DFT results

[HSE06] Al₄Sb₃As (P-43m) (remark: doubtful: it includes the strain energy of another functional's geometry): energy of mixing from AlAs and AlSb in the F-43m structure = 25.76 meV/atom
[WC] Al4SbAs3 (P-43m) (remark: doubtful: it includes the strain energy of another functional's geometry): energy of mixing from AlAs and AlSb in the F-43m structure = 26.88 meV/atom